Computed values

HSE06 on r2SCAN geometries predicts that an O atom (bonded to 1 Ga and 2 Zn; 3.32 Å from the defect) at an O vacancy (charge +2; the missing O was bonded to 1 Ga and 2 Zn; nearest metals Zn at 2.4 Å, Zn at 2.5 Å, Ga at 3.0 Å, Zn at 3.6 Å and Zn at 3.6 Å) in amorphous In-Ga-Zn oxide (In:Ga:Zn = 1:1:2) (remark: such values missed their lab check; a learned potential made the glass) has a ¹⁷O NMR quadrupolar coupling parameter C_Q of 5.90 MHz.